gas-phase electron-impact dissociative ionization BFI + e⁻ → I⁺ + BF + 2e⁻ / B2GP-PLYP-D3(BJ)//ωB97X-D3(BJ) (remark: not checked against measurements) / 0 K thermochemical limit for the reaction 11.59 eV
gas-phase ion-pair formation e⁻ + GaMe2(CH2tBu) → GaMe2⁻ + CH2tBu⁺ (rearranged) + e⁻ / B2GP-PLYP-D3(BJ)//ωB97X-D3(BJ) (remark: not checked against measurements) / 0 K thermochemical limit for the reaction 8.63 eV
gas-phase electron-impact dissociative ionization SeOBr2 + e⁻ → Br⁺ + SeOBr + 2e⁻ / ωB97M-V//ωB97X-D3(BJ) (remark: not checked against measurements) / 0 K thermochemical limit for the reaction 13.24 eV
the gas-phase dissociative electron attachment e⁻ + Nb(OH) → Nb⁻ + OH / B2GP-PLYP-D3(BJ)//ωB97X-D3(BJ) (remark: not checked against measurements; an atom's spin-orbit lowering may be too small) / 0 K thermochemical limit for the reaction 4.10 eV
gas-phase ion-pair formation e⁻ + HfMe(NMe2) → HfMe⁺ + NMe2⁻ + e⁻ / r²SCAN-D4//ωB97X-D3(BJ) (remark: not checked against measurements; the spin-orbit correction may lower a closed shell slightly too much) / 0 K thermochemical limit for the reaction 9.80 eV
gas-phase dissociative ionization e⁻ + Ga(CH2SiMe3)Cl2 → Ga(CH2SiMe3)Cl + Cl⁺ + 2 e⁻ / PBE0-D3(BJ)//ωB97X-D3(BJ) (remark: not checked against measurements) / 0 K thermochemical limit for the reaction 17.29 eV
gas-phase dissociative electron attachment e⁻ + GeMe(NH2)3 → Ge(NH2)3 + CH3⁻ / ωB97M-V//ωB97X-D3(BJ) (remark: not checked against measurements) / 0 K thermochemical limit for the reaction 3.28 eV
gas-phase electron-impact dissociative ionization CF3SO3H + e⁻ → H⁺ + CF3SO3 + 2e⁻, parent molecule: trifluoromethanesulfonic acid / r²SCAN-D4//ωB97X-D3(BJ) (remark: not checked against measurements) / 0 K thermochemical limit for the reaction 17.87 eV
Zr(SH)(g) + e⁻ → Zr(g) + SH⁻(g) / r²SCAN-D4//ωB97X-D3(BJ) (remark: not checked against measurements; a ground state's spin is unsure; an atom's spin-orbit lowering may be too small; the neutral has a lower form) / 0 K thermochemical limit for the reaction 1.67 eV
gas-phase electron-impact dissociative ionization PtOBr2 + e⁻ → Br⁺ + PtOBr + 2e⁻ / CCSD(T)//ωB97X-D3(BJ) (remark: not checked against measurements; includes a large, rough spin-orbit shift; a ground state's spin is unsure) / 0 K thermochemical limit for the reaction 13.29 eV
SiH(NCO)⁺ formation from gas-phase SiH2(NCO) (e⁻ + SiH2(NCO) → SiH(NCO)⁺ + H + 2e⁻) / r²SCAN-D4//ωB97X-D3(BJ) (remark: not checked against measurements) / 0 K thermochemical limit for the reaction 11.33 eV
the gas-phase dissociative electron attachment e⁻ + SF3Cl → SF3⁻ + Cl / CCSD(T)//ωB97X-D3(BJ) (remark: not checked against measurements) / 0 K thermochemical limit for the reaction -0.63 eV
gas-phase electron-impact dissociative ionization e + BF(NH3) → BF⁺ + NH3 + 2e / B2GP-PLYP-D3(BJ)//ωB97X-D3(BJ) (remark: not checked against measurements) / 0 K thermochemical limit for the reaction 10.92 eV
electron-induced heterolytic cleavage SiCl(NH2)2 → Si(NH2)2⁺ + Cl⁻ in the gas phase / CCSD(T)//ωB97X-D3(BJ) (remark: not checked against measurements) / 0 K thermochemical limit for the reaction 7.44 eV
the gas-phase dissociative ionization e⁻ + Se(OH) → Se⁺ + OH + 2 e⁻ / CCSD(T)//ωB97X-D3(BJ) (remark: not checked against measurements) / 0 K thermochemical limit for the reaction 12.36 eV
gas-phase electron-impact dissociative ionization CHFBr + e⁻ → H⁺ + CFBr + 2e⁻ / r²SCAN-D4//ωB97X-D3(BJ) (remark: not checked against measurements) / 0 K thermochemical limit for the reaction 17.00 eV